* one molybdenum atom incorporated on the silicon sublattice of ScSi at 0.4 Å below the scandium-terminated (010) face, axes c < a < b: rev-vdW-DF2 (remark: this method missed its lab check on pure metals; run without spin, though it may be magnetic) substitution energy of Mo for Si relative to bulk Mo and bulk Si 2.99 eV, energy change on moving the impurity to this site from an equivalent site 5.4 Å below the surface -0.23 eV
* monoclinic (P21/c) ZrO2 with Ti on 3.12% of the cation sites, stress-free, one quasi-random Zr31TiO64 cell: HSE (remark: not checked against measurements) direction-averaged optical permittivity 4.55
* a-SiC:H with 42 at.% H (modeled as Si$_{40}$C$_{44}$H$_{60}$), reaction Si-CH3 + H2O → Si-OH + CH4 of one molecule with one Si-CH3 bond, at one 1.88 Å bond picked as typical, with the attacked Si bonded to 1 H and 3 C, and the leaving C to 3 H and 1 Si at angles of 109°, 111° and 115° to the bond, at the transition state: r2SCAN+rVV10 (remark: the glass is a bond-switching model) Bader effective charge of the Si being attacked 2.74 e, net atomic charge of the leaving C from Bader analysis -0.61 e, Bader charge q of the O from the incoming molecule -1.35 e, QTAIM charge of the transferred H atom 0.54 e
* gas-phase reaction SeCl2 + H2O → SeCl(OH) + HCl: r2SCAN-D4//PBE0-D3(BJ) (remark: not checked against measurements; the barrier from the reactants' complex may be much higher) enthalpy of activation, ΔH‡, at T = 298 K for a single step, with separated reactants as the zero of enthalpy 61.8 kJ/mol